Crystal & Case & Method & Remark & (+2/0) charge transition level above the VBM of 4H-SiC [eV] \\
\hline
O vacancy near the SiO2/4H-SiC(11-20) interface & z = 4.0 Å into a-SiO2 (z = 0 at interface 2), bonding neighbors: 2 Si & HISS & one site in one model; not converged with the cell's size; the same calculation in HSE06 missed its lab check & 1.09 \\